Simulation summary

Crystal & Symmetry & System & Method & Remark & Surface energy γ [J/m2] \\
\hline
DyNb2Ga4 & I4/mmm & (001) surface & r2SCAN & - & 1.75 \\
AgCu₂PS₄ & Pmn2₁, no. 31 & (120) slab & r2SCAN & - & 0.22 \\
NdMgHg & P6̄2m, no. 189 & (112̄1) slab & r2SCAN & - & 0.96 \\
Pd₄Au₃Al & I4/mmm, no. 139 & (100) slab & r2SCAN & - & 1.39 \\
Tb₂ZrAl₉ & P4/mmm, no. 123 & (113) slab & r2SCAN & - & 1.29 \\
Pb5Te4Se & R-3m & (10-14) surface & r2SCAN+rVV10 & - & 0.44 \\
Zr3Ni3Sb4 & I-43d & (211) surface, no spin & r2SCAN+rVV10 & may be polar & 1.59 \\
K2RuO4 & Pnma & (101) surface & r2SCAN & perhaps lowered by a distortion & 0.33 \\
KHS₂O₇ & P2₁/c, no. 14 & (111̄) slab & r2SCAN & - & 0.12 \\
GaTi₃N₂ & P6₃/mmc, no. 194 & (0001) slab & r2SCAN & - & 2.48 \\
NdPt₃ & Pm3̄m, no. 221 & (111) slab & r2SCAN & - & 1.50 \\
Nb2SiC & P63/mmc & (10-12) surface & r2SCAN & - & 2.40 \\
Ga₇AlAs₈ & F4̄3m, no. 216 & (110) slab & r2SCAN & - & 0.74 \\
SrPd₅ & P6/mmm, no. 191 & (112̄0) slab & LDA & - & 1.66 \\
SrGaAlSe₄ & P4/nbm, no. 125 & (100) slab & r2SCAN & - & 0.26 \\
half-Heusler MgAuSn & F-43m & (100) surface & r2SCAN+rVV10 & - & 1.17 \\
Y₃Ge₇ & Cmmm, no. 65 & (061) slab & r2SCAN & - & 0.70 \\
GeC₆As₂H₁₈Cl₄ & P2₁/c, no. 14 & (111̄) slab & r2SCAN+rVV10 & - & 0.14 \\
Cu₂MgSiSe₃S & Cm, no. 8 & (001) slab & r2SCAN & may be polar & 1.02 \\
Pt₆CuSn & Fm3̄m, no. 225 & (111) slab & r2SCAN & - & 1.49 \\
Hf4AlP & I422 & (001) surface & r2SCAN+rVV10 & - & 2.42 \\
KLi6TaO6 & R-3m & (12-32) surface & r2SCAN+rVV10 & - & 1.02 \\
MgNiMn₃O₈ & R3̄m, no. 166 & (011̄2) slab & r2SCAN+U & - & 1.19 \\
orthorhombic perovskite SrSnO₃ & Pnma, no. 62 & (001) slab & PBEsol & - & 1.27 \\
Hf₂ZrAs & Cmcm, no. 63 & (041) slab & r2SCAN & - & 1.98 \\
Ag₂BeSiTe₄ & I4̄, no. 82 & (101) slab & r2SCAN+rVV10 & - & 0.45 \\
Bi₂TeS₅ & Cmcm, no. 63 & (010) slab & r2SCAN+rVV10 & perhaps lowered by a distortion & 0.19 \\
Ti2VO5 & C2/c & (100) surface & r2SCAN & - & 1.32 \\
Ti₂Si & I4/mcm, no. 140 & (332) slab & PBEsol & - & 2.48 \\
AgC3ON3 & Pbca & (100) surface & r2SCAN & - & 0.24 \\
LuBiO₄ & P2/c, no. 13 & (110) slab & r2SCAN & - & 1.06 \\
BaSi₇P₁₀ & P1, no. 1 & (001) slab & r2SCAN & - & 0.82 \\